DFT-r2SCAN run on a-InGaZnO4 (low density, 4.75 g/cc), Ga atom (bonded to 4 O; 3.25 Å from the defect) at an O vacancy holding one H (charge +1; as H on metal; the missing O was bonded to 2 In and 1 Ga; nearest metals Ga at 1.8 Å, In at 2.3 Å, In at 2.4 Å, Ga at 3.3 Å and Zn at 3.4 Å) (remark: not checked against measurements; a learned potential made the glass; without the cell's charged background, about 0.2 eV higher per unit of positive charge; with the core hole its sign may differ) finished: Ga 1s binding energy shift in the initial-state approximation, relative to the Ga mean in the pristine film = 0.33 eV, initial-state Ga 1s core-level binding energy shift relative to the same atom in the defect-free structure = 0.43 eV